Simulation summary

According to DFT-PBEsol, a (110) surface slab of NbPt4Pd2 (~11 Å thick, indexed on the ordered crystal's axes) has a workfunction of 5.17 eV.